[r²SCAN+D3(BJ)] (100)-oriented orthorhombic Cs2SnBrI3 surface in Immm, slab thickness = 14.4 Å: calculated minimum vertical band gap = 1.452 eV
[SevenNet-l3i5 (machine-learned potential)] Ru3RhAl8 in Immm: E_f = -0.75 eV per atom
[r2SCAN meta-GGA] Ba2PtAuAl4, (010) film, about 8 Å thick (on the ordered crystal's own axes), with Sn for the outermost Al (remark: doubtful): DOS near EF (about ±0.2 eV) = 0.383 states/eV per atom
[r2SCAN meta-GGA] monoclinic SrPbTa2O7 in C2: E_f = -2.83 eV per atom
[DFT-LDA] KZnAs in P-6m2: calculated largest eigenvalue gap in the neighborhood of the Fermi level = 0.208 eV, calculated ε(lowest unoccupied) − ε(highest occupied) = 0.208 eV
[MACE-MPA-0 (machine-learned potential)] rhombohedral Mg3Ag4Al in R-3m, Cd atom occupying an Al lattice site, 1 of 4 replaced: substitutional energy = 0.01 eV
[r²SCAN+SOC] tetragonal LaRhPdSi2 in I-4m2, neutral vacancy on the Pd sublattice, 25-site supercell: DOS near EF (about ±0.4 eV) = 0.670 states/eV per atom
[DFT-LDA] orthorhombic InGaAsSb in Pmn21, neutral antisite Sb on the As sublattice, vs. pure elements, 32 atoms/cell (remark: doubtful: it includes the strain energy of another functional's geometry): E_f = 0.13 eV
[MACE-MPA-0 (machine-learned potential)] (100)-oriented tetragonal Sr4Sb2O surface in I4mm, slab thickness = 7.4 Å (remark: doubtful): specific surface energy = 0.66 J m⁻²
[PBEsol+D3(BJ)] monoclinic GaAl2Te3 in C2/m, nanosheet, 2 monolayers: calculated E_gap = 1.35 eV
[r²SCAN+rVV10] monoclinic SrAgCrSe3 in P21/m: maximum spin magnetic moment on a single atom = 3.106 μ_B
[mBEEF] GdCuGa3 in I4mm, (100) surface, 8.2 Å film (remark: doubtful: it includes the strain energy of another functional's geometry): specific surface energy = 1.18 J m⁻²